| Crystal | Symmetry | System | Method | Band gap of the bands used, in HSE06 with spin-orbit coupling [eV] |
|---|---|---|---|---|
| Ba2InTaO6 | Fm-3m | - | r²SCAN's bands fitted to HSE06's (with spin-orbit coupling) | 5.84 |
| Cu2InAlS4 | I-4, #82 | - | r²SCAN's bands fitted to HSE06's (with spin-orbit coupling) | 2.06 |
| Lu2Se2S | Immm | - | r²SCAN's bands fitted to HSE06's (with spin-orbit coupling) | 1.48 |
| Bi2SnTe4 | R-3m | - | r²SCAN's bands fitted to HSE06's (with spin-orbit coupling) | 0.05 |
| ZrSnO4 | Cmmm, #65 | - | r²SCAN's bands fitted to HSE06's (with spin-orbit coupling) | 3.96 |
| La2MgPtO6 | P21/c | - | r²SCAN's bands fitted to HSE06's (with spin-orbit coupling) | 3.89 |
| BeIn2O4 | Pnma, #62 | - | r²SCAN's bands fitted to HSE06's (with spin-orbit coupling) | 3.38 |
| Sn2P2Se6 | P21/c, #14 | temperature: 600, bands: hse06, carriers: electrons, doping: 19 | r²SCAN's bands fitted to HSE06's (with spin-orbit coupling) | 1.67 |
| Mg4ZnSe5 | R3m | - | r²SCAN's bands fitted to HSE06's (with spin-orbit coupling) | 2.93 |
| columbite-type ZnV2O6 | - | - | r²SCAN's bands fitted to HSE06's (with spin-orbit coupling) | 3.51 |
| CaAg2SnS4 | P-42m | - | r²SCAN's bands fitted to HSE06's (with spin-orbit coupling) | 1.79 |
| defect chalcopyrite HgGa2S4 | - | - | r²SCAN's bands fitted to HSE06's (with spin-orbit coupling) | 2.64 |